r²SCAN+rVV10 run on HgSnF6 (#148) finished: net moment = 0.00 μB per atom
r²SCANh run on CuCrF6 (R-3) finished: net moment = 0.12 μB per atom